Calculated properties

LDA run on Se [Pm-3m] (remark: doubtful: it includes the strain energy of another functional's geometry) finished: structural energy difference relative to the P3221 form = 71.43 meV/atom
PBE run on hexagonal SiO₂ [P6₂22, hexagonal] finished: structural energy difference relative to the P3221 form = 3.41 meV/atom